DFT results

crystal & symmetry & case & functional & remark & result \\
\hline
near-surface diffusion of H deeper into Al/Ir-terminated IrAl(110) & - & hydrogen at 2.0 atoms per nm², moving from its lowest energy minimum at depths up to 2.15 Å to its lowest at depths of 2.15 to 4.3 Å & RPBE on rescaled rev-vdW-DF2 geometries & not checked against measurements & overall energy barrier without zero-point correction 0.76 eV \\
the gas-phase reaction WO(OH)4 → WO(OH)3 + OH & - & - & a collision-limit estimate on ωB97M(2)//PBE0-D3(BJ) & not checked against measurements & log10 of an upper bound on the high-pressure rate constant in s⁻¹ at 200 °C -25.4; log10 of an upper bound on the high-pressure rate constant in s⁻¹ at 300 °C -17.8; log10 of an upper bound on the high-pressure rate constant in s⁻¹ at 400 °C -12.4 \\
gas-phase dissociative electron attachment e⁻ + SiMe2(NMe2)2 → SiMe2(NMe2) + NMe2⁻ & - & - & PBE0-D3(BJ)//ωB97X-D3(BJ) & not checked against measurements & thermochemical threshold at 0 K 3.48 eV \\
a-InGaZnO4 obtained at a quenching rate of 3 K ps⁻¹ & - & H atom (neighbours Ga at 1.65 Å (which has 3 O), Zn at 1.71 Å (3 O); nearest O at 2.62 and 2.77 Å) at an O vacancy holding one H (charge +1; as H on metal; the missing O was bonded to 1 In, 1 Ga and 2 Zn; nearest metals Ga at 1.9 Å, Zn at 2.1 Å, Zn at 2.5 Å, In at 2.6 Å and Ga at 3.5 Å) & LAK on r²SCAN geometries & such values missed their lab check, which had only other elements; a learned potential made the glass & electric quadrupole coupling constant C_Q of the ²H nucleus 0.077 MHz; quadrupole asymmetry parameter η 0.30 \\
m-hafnium oxide & - & Hf-site Co, charge -2, spin 3/2, about C1 symmetry, nucleus: Co with 6 O at 2.06 to 2.29 Å, part of the defect and with the most spin & DD-PBE0 on HSE06 geometries & - & Voronoi spin population of the atom 2.754 electrons \\
a-SiO2 (1.4 free OH nm⁻²) & - & etch step (*O)2SiF2 + HF(g) → (*O)SiF3 + *OH (HF breaking the Si-O back bond; once the site has reacted with 1 HF), cleavage of the 1.60 Å bond of the Si initially coordinated by F at 1.58 and 1.58 Å and O at 1.59 and 1.60 Å, cell area 1.45 nm² & HSE06-D3(BJ)//r²SCAN+rVV10 & not checked against measurements; one patch of a glass that a learned potential made; one site of one small amorphous model; the surface is metastable, as it has a lower form & binding energy of the reactant to the surface (negative if bound) -0.41 eV; product energy relative to the separated reactants -0.33 eV; energy of reaction from isolated reactants to product at the most favorable site sampled -0.55 eV \\
Pca2_1 Hf0.5Zr0.5O2 (101) slab in vacuum (8 cation layers) & - & c as the polar axis, Hf layers alternating with Zr layers, 37 Å² surface cell with 2 H2O added to each side and 1 H⁺ removed from the positive side and placed on the negative side & r²SCAN+rVV10 & not checked against measurements & average cation–H2O bond length for 1-fold coordinated H2O on the negative polar surface 2.28 Å; average Bader charge of H2O coordinated to 1 cation on the negatively polarized surface 0.01 e \\
organosilica glass (SiCOH) with equimolar CH3 and Si (model composition Si22C22O33H66) & - & reaction Si-O + H2 → Si-H + H-O of one molecule with one Si-O bond, one bond chosen as representative, 1.64 Å long, coordination 2 O + 2 C at the attacked Si and 2 Si at the leaving O, angle at that O 149° & r²SCAN on r²SCAN+rVV10 geometries & the same calculation in r2SCAN+rVV10 missed its lab check on reaction energies; the glass is a bond-switching model & net reaction energy E_rxn (reference: molecule in vacuum and empty glass matrix, negative values favorable) 1.26 eV \\
gaseous GaMe2(nBu) & - & name: butyldimethylgallium & PBE0-D3(BJ)//ωB97X-D3(BJ) & not checked against measurements; the ion is at best metastable & adiabatic electron affinity EA_ad -0.06 eV; VDE of the anion 0.70 eV \\
an isolated pair of neutral Ne and Pt atoms & - & lowest electronic state found, relative to the separate atoms & scalar-relativistic r²SCAN & not checked against measurements & pair potential V(r) at r = 0.25 Å 7472.4 eV; pair potential V(r) at r = 0.3 Å 4778.8 eV; pair potential V(r) at r = 0.35 Å 3198.4 eV; pair potential V(r) at r = 0.4 Å 2229.2 eV; pair potential V(r) at r = 0.45 Å 1597.5 eV; pair potential V(r) at r = 0.5 Å 1162.2 eV \\
H-terminated Si(110) & - & reaction Ge2H6(g) + H* → GeH3* + GeH4(g) (exchange with a surface group; the molecule's Ge atom gives one of its own H atoms to the leaving group, and takes the surface's) at a surface Si atom, 1.25 nm² supercell & r²SCAN+rVV10 & not checked against measurements & binding energy before reaction (negative if bound) -0.23 eV; reaction energy from separated reactants to separated products -0.06 eV; ΔE_rxn from the separated reactants to the adsorbed products, prior to desorption -0.22 eV; E_des of the gaseous product 0.16 eV \\
additional Co atom in porous low-k organosilicate (SiCOH) containing two CH3 groups for every three Si & - & q = +1, ensemble mean over amorphous models, lowest-energy site in each & r²SCAN & the glass is a bond-switching model & atoms-in-molecules (AIM) charge on Co 0.80 e; N↑ − N↓ 2 μ_B \\
θ-alumina & - & complex formed by O-site F and interstitial H, charge 0, at a 3-fold site of O, C1 symmetry, atom: the defect's H, with 2 Al as neighbours & r²SCAN & - & highest local vibrational mode (LVM) frequency with only this atom allowed to move 1983 cm⁻¹; second-highest vibrational wavenumber from the single-atom partial Hessian (all other atoms frozen) 1677 cm⁻¹; lowest principal Einstein frequency of the atom with the rest of the lattice held fixed 1180 cm⁻¹ \\
gaseous Hf(SH) & - & name: (sulfanyl)hafnium & PBE0-D3(BJ)//ωB97X-D3(BJ) & not checked against measurements & anion VDE (rearranged anion structure) 1.75 eV \\
scission of surface-bound CH3C(C)CHC(C)CH3 into surface-bound CH3C(C)CH and CH3CC on Ru(0001) & - & - & optB88-vdW//rev-vdW-DF2 & not checked against measurements & reaction energy for separately adsorbed reactants and products 0.57 eV \\
a-Si3N4 surface bearing 4.3 NH2 groups and 4.3 NH groups per nm² & - & bis(tert-butylimido)bis(dimethylamido)molybdenum adsorbed on a full inhibitor layer of acetylacetone (enol) (bound by Hacac + NH2* → C5H7O2* + NH3; 3.4 per nm²), surface cell area 1.16 nm² & optB88-vdW//r²SCAN+rVV10 & not checked against measurements; crowded by its periodic images; one patch of a glass that a learned potential made; the slab has a lower form & adsorption energy of the intact molecule, negative when bound -1.19 eV \\
gas-phase dissociation MoCp2(OH) → MoCp2 + OH & - & - & PBE0-D3(BJ)//ωB97X-D3(BJ) & not checked against measurements & bond dissociation energy at 0 K 3.02 eV \\
rutile TiO2 & - & (001) film clamped to the lattice of RuO2, space group P42/mnm & r²SCAN+rVV10 & not checked against measurements & avg. bond distance for Ti 1.938 Å; minimum first-shell bond length R_min of Ti 1.920 Å; effective CN of Ti atoms 6; maximum deviation of titanium from its ideal crystallographic position 0.00 Å; maximum deviation of oxygen from its ideal crystallographic position 0.01 Å \\
the gas-phase dissociation HfCl3(StBu)⁻ → HfCl3⁻ + StBu & - & - & ωB97M-V//ωB97X-D3(BJ) & not checked against measurements & reaction energy for dissociation at 0 K 3.72 eV \\
gaseous GaH(OMe)2 & - & name: hydridodimethoxogallium & binary-encounter-Bethe (BEB) theory on Hartree-Fock orbitals with an ωB97M-V threshold & not checked against measurements & rate coefficient for ionization by electron impact (Maxwell–Boltzmann distribution, k_BT_e = 2 eV) 1.7e-16 m³/s; rate coefficient for ionization by electron impact (Maxwell–Boltzmann distribution, k_BT_e = 3 eV) 1.6e-15 m³/s; rate coefficient for ionization by electron impact (Maxwell–Boltzmann distribution, k_BT_e = 5 eV) 1.2e-14 m³/s; rate coefficient for ionization by electron impact (Maxwell–Boltzmann distribution, k_BT_e = 10 eV) 6.9e-14 m³/s \\
gaseous Co(CO)2 & - & name: dicarbonylcobalt & binary-encounter-Bethe (BEB) theory on Hartree-Fock orbitals with an ωB97M-V threshold & not checked against measurements; Hartree-Fock's electronic state may differ from DFT's & total electron-impact ionization cross section Q_ion(8 eV) 0.150 Å²; total electron-impact ionization cross section Q_ion(10 eV) 0.519 Å²; total electron-impact ionization cross section Q_ion(12 eV) 0.877 Å²; total electron-impact ionization cross section Q_ion(15 eV) 1.30 Å²; total electron-impact ionization cross section Q_ion(20 eV) 2.48 Å²; total electron-impact ionization cross section Q_ion(30 eV) 4.91 Å² \\
the aqueous equilibrium [Ge(C2H4NO2)(OH)4]⁻ + H2O ⇌ [Ge(C2H4NO2)(OH)5]²⁻ + H⁺ & - & ligand, in any protonation state: glycinate & ωB97M-V/SMD//B3LYP-D4 with no outer waters and a literature proton hydration energy & this method missed its lab check; the method's mean absolute error on like measurements is 4.1 log units & acid dissociation exponent at 25 °C 18.0; standard Gibbs free energy of reaction at 25 °C 102.9 kJ mol⁻¹ \\
CHOH adsorbed on F-precovered Mo(110) with 10.7 F atoms per nm² & - & supercell area of 1.12 nm² & rev-vdW-DF2 & the layer rearranges into a higher form than its reference, and a lower one may exist; the layer has a lower arrangement that the search missed & net charge of the adsorbed species by Bader analysis -0.70 e; work-function difference between the surface with and without the adsorbate -0.24 eV; maximum harmonic vibrational wavenumber of the adsorbate 3485 cm⁻¹ \\
elementary step CNC(CH₂)NC* → CH₂CNC* + CN* on CoSi(100) with mixed Co/Si termination & - & - & r²SCAN+rVV10//rev-vdW-DF2 & the same calculation in rev-vdW-DF2 missed its lab check; the slab's lower magnetic state isn't used & barrier height from the adsorbed reactant to the transition state 1.11 eV \\
the aqueous equilibrium [Sb(H3SiO4)(OH)2(H2O)] ⇌ [Sb(H2SiO4)(OH)2(H2O)]⁻ + H⁺ & - & ligand, in any protonation state: silicate & r²SCAN-D4/SMD//B3LYP-D4 with no outer waters and a literature proton hydration energy & the same calculation in ωB97M-V/SMD missed its lab check; the method's mean absolute error on like measurements is 4.0 log units & acid dissociation exponent at 25 °C 11.5 \\
the reaction CH2C(CH2)OH* → CH2C(CH)OH* + H* on Ir(111) & - & - & optB88-vdW//rev-vdW-DF2 & not checked against measurements & reaction energy for separately adsorbed reactants and products 0.05 eV \\
gas-phase protolysis RuCp2 + HCOOH → Ru(HCOO)Cp + CpH & - & - & ωB97X-D3(BJ) & - & ΔS of reaction at 1 bar and 298 K 51.3 J/(mol K); zero-point energy correction to the reaction enthalpy -7.1 kJ mol⁻¹ \\
orthorhombic hafnium monosilicide (HfSi) & Pnma & off-center substitutional Cl at the Hf site & GGA-PBEsol & not checked against measurements & E_f − E_f,min for Cl sites, Hf-rich limit bounded by zero native defect formation energy 6.11 eV; E_f − E_f,min for Cl sites, Si-rich limit bounded by zero native defect formation energy 0.00 eV; formation energy relative to the most stable Cl site, at the midpoint of the chemical potential range 2.32 eV \\
4L-MoSe2 (AbA BcB AbA BaB) & - & stacking written from the bottom layer up, anion sites capitalized & rev-vdW-DF2 & not checked against measurements & lattice constant (fixed at the monolayer value) 3.294 Å; binding energy per pair of adjacent layers 22.73 meV/Å^2; potential step ΔV (upper minus lower vacuum) -0.2 mV; out-of-plane polarization P_2D (positive upward) -0.002 pC/m \\
gas-phase reaction B(OtBu)3 → B(OH)(OtBu)2 + Me2C=CH2 & - & - & CCSD(T)//PBE0-D3(BJ) & not checked against measurements & reaction enthalpy at 298 K 57.2 kJ mol⁻¹ \\
monoclinic zirconia & P21/c & Zr-site La, charge 0, spin 1/2, about C1 symmetry, nucleus: La with 7 O at 2.25 to 2.44 Å, part of the defect, 2.37 Å from the atom with the most spin & PBEsol on HSE06 geometries & a lower, rearranged state exists; the isotropic part lacks core polarization & A_iso(¹³⁹La) 92.7 MHz; anisotropic ¹³⁹La hyperfine coupling constant b (A∥ = a + 2b) 46.0 MHz \\
wurtzite-structure GaN with 50% of its cation sites occupied by Sc & - & ε = -3% (biaxial), (0001) film, Ga24Sc24N48 SQS supercell, collective wurtzite-to-wurtzite inversion via the layered-hexagonal geometry & r²SCAN+rVV10 & - & volume per cation at the transition state 22.79 Å^3; (c/a)_TS 1.489; theoretical E_g (at the transition state) 2.06 eV \\